DFT results

When the band of the skeletal bend at CH bonded to two C (mixed with the skeletal bend at C bonded to two C and N; the 3rd highest in wavenumber of 3 such; one mode per cell) at the reacting site after the step OH* + aniline → NHPh* + H2O on hydroxylated monoclinic HfO2(-111), with 2.3 terminal OH and 2.3 bridging OH per nm² (1.3 nm² cell) is calculated with DFT-PBEsol (remark: not checked against measurements; the product may have lower forms), the absolute IR intensity A per cell (E-field perpendicular to the surface) is 0.0 km/mol.
When N diffusing interstitially in ZnO (zinc monoxide) (path: the lowest for long-range travel, charge +1) is calculated with DFT-PBEsol (remark: a rival form or path lies close; not checked against measurements), the migration volume (positive if pressure raises the barrier) is -3.8 Å^3.
When the gas-phase reaction Ru(C2H5)Cp(CO)2 + Si(OH)4 → Ru(OSi(OH)3)(C2H5)(CO)2 + CpH (second reactant: a molecular model of a silanol, in a model with no Si-H; surface modeled: silica) is calculated with ωB97X-V (remark: the new group bends back onto the metal, which a surface may not allow), the newly formed Ru–O bond distance in product 1 is 2.05 angstrom, the Mayer bond order of the new Ru-O bond in the first product is 0.49 and the Hirshfeld stockholder charge on the first product's ruthenium atom is 0.42 e.
When an O atom (bonded to 3 In; 2.92 Å from the defect) (the lower in coupling of 2 such) at interstitial H (charge -1; as H on metal; nearest metals In at 1.8 Å, In at 2.6 Å, In at 2.7 Å, In at 3.0 Å and In at 3.1 Å) in In-Zn-O in the amorphous phase (In:Zn at. ratio 5:1) is calculated with HSE06 on r2SCAN geometries (remark: such values missed their lab check; a learned potential made the glass; usually not the lowest form at this charge), the ¹⁷O QCC (C_Q) is -4.57 MHz.
When Al(CH₃)₃Cl(a) + MoCl₃(a) → Al(CH₃)₂Cl(a) + Mo(CH₃)Cl₃(a) on a Mo(111) surface is calculated with harmonic transition-state theory on optB88-vdW//rev-vdW-DF2 (remark: the same calculation in rev-vdW-DF2 missed its lab check on barriers; the barrier may be far too high, as the path may not begin at the reactant's lowest pose; only an estimate, as no saddle converged), the log10 of the forward rate constant in s⁻¹ at 200 °C, per site at unit coverages is -11.1, the log10 of the forward rate constant in s⁻¹ at 300 °C, per site at unit coverages is -6.9, the log10 of the forward rate constant in s⁻¹ at 400 °C, per site at unit coverages is -4.0 and the log10 of the reverse rate coefficient in s⁻¹ per surface site at 300 °C, for unit coverages of the reacting species is -12.4.
We ran rev-vdW-DF2 on the conversion of adsorbed Ti(NH₂)Br₄ to adsorbed Ti(HBr)(NH)Br₃ on the N/Ti-terminated TiN(100) surface and found that its TS N···H distance (bond cleavage) is 2.17 angstrom, its length of the forming Br-H bond in the transition state is 1.46 angstrom, its transition-state imaginary-mode wavenumber with immobile slab atoms, sign dropped is 131 cm^-1, its q_ads(TS), net Bader charge is -1.02 e and its zero-point energy contribution to the forward activation barrier is -0.18 eV.
We ran hybrid DFT (HSE06) on a Ga dangling bond (backed by three As) near the interface of Al2O3 on In0.5Ga0.5As(110) (1.1 Å into the In0.5Ga0.5As from interface 1, the upper (110) face of In0.5Ga0.5As against Al2O3) (remark: one site in one model; one charge is only metastable; a charge may be bound only by the small cell; this method failed its lab check on Si and SiC) and found that its trap energy ET − EV for the 0/-1 transition, with respect to the a-Al₂O₃ valence band is 4.93 eV and its E_CBM(a-Al₂O₃) − ε(0/-1) is 0.51 eV.
We ran B3LYP-D4/C-PCM with no outer waters on [Co(C₃H₅NO₂S)(H₂O)₃](aq) (octahedral, quartet, ligand bound by 1 amine N, 1 carboxyl O and 1 thiol S; ligand, in any protonation state: L-cysteinate) and found that its highest vibrational wavenumber in the harmonic approximation is 3837 cm^-1.
When the reaction NbI5* + SiCl3* → NbI4* + SiCl3I* on Si-terminated NbSi2(10-12) is calculated with optB88-vdW//rev-vdW-DF2 (remark: this method puts whole depositions too far uphill; the surface itself rearranges), the reaction energy E_rxn, non-interacting separate adsorbates is -0.03 eV.
We ran RPBE on rescaled rev-vdW-DF2 geometries on penetration of atomic hydrogen into the aluminum-terminated (100) surface of RuAl (9.8 hydrogen adatoms per square nanometer (7 per cell), all left on the surface but the most weakly bound, which moves from its best surface site to its best buried site no deeper than 2.15 Å) (remark: not checked against measurements) and found that its overall energy barrier without zero-point correction is 1.00 eV.
When the reaction O-H* + Hf(NEtMe)4 → O-Hf(NEtMe)3* + HNEtMe (Hf(NEtMe)4 = tetrakis(ethylmethylamido)hafnium) on methylated amorphous SiO2 (a model of SiOCH), with 2.8 Si-CH3 and 1.4 OH per nm² (1.45 nm² cell) is calculated with r2SCAN+rVV10 (remark: one patch of a glass that a learned potential made; the slab may have a lower form), the Hf–O bond length of the newly formed bond in the product is 1.99 angstrom.
We ran DFT-PBEsol on the Σ5 (210)[001] symmetric tilt grain boundary in fcc Ir (bicrystal model of 30 sites under tension normal to the boundary plane, in-plane strain held at zero, 0 K, min. width 3.9 Å, boundary-to-boundary distance 13 Å, 450 eV basis cutoff) (remark: not checked against measurements) and found that its last normal stress before it first gives way is 27.8 GPa.
We ran LDA on r2SCAN+rVV10 geometries on a free-standing ZrO₂ slab (parent phase: monoclinic P21/c, orientation: (1̄11), cation layers: 5) (44 Å² surface cell, 1 NH₃ added to each of the top and bottom faces) (remark: not checked against measurements; sensitive to the arrangement of H) and found that its magnitude of the vacuum-level step across the film is 0.00 eV.
We ran DFT-PBEsol on HfO₂:Cd (Pca2₁, 9.38% cation-site substitution, 4.69% of O sites vacant for charge balance) (zero external stress, one Hf₂₉Cd₃O₆₁ SQS supercell, one domain, index 1 for the long axis and 3 for the polar axis, pointing along P relative to fluorite) (remark: not checked against measurements) and found that its piezoelectric strain coefficient d33 is -1.9 pm/V, its piezoelectric strain coefficient d31 is 0.3 pm/V, its piezoelectric strain coefficient d32 is -2.7 pm/V, its piezoelectric strain coefficient d15 is 3.9 pm/V, its piezoelectric strain coefficient d24 is 8.7 pm/V and its film piezoelectric modulus d33,f under substrate clamping, along c is -2.77 pm/V.
We ran rev-vdW-DF2//r2SCAN+rVV10 on the reaction GeCl2(g) + H* → GeHCl2* (insertion in a surface bond) at a surface Si atom on hydrogen-covered silicon (110) surface (lateral cell area of 1.25 nm²) (remark: not checked against measurements) and found that its activation barrier relative to the adsorbed state is 1.36 eV, its apparent activation energy (TS relative to the separated reactants) is 0.87 eV, its reverse barrier is 1.49 eV and its Ea,overall (largest energy increase from any state to a later one) is 1.36 eV.
We ran rev-vdW-DF2 on substitutional Rh at the Ni site 0.5 Å below the Ni/Si-terminated NiSi(111) surface (lattice parameters b < a < c) (remark: this method missed its lab check on pure metals) and found that its formation energy of substitutional Rh on the Ni site, referenced to solid Rh and ferromagnetic solid Ni is -0.37 eV and its solute segregation energy (zero at the corresponding site 4.0 Å deep, negative where this site is more stable) is 0.08 eV.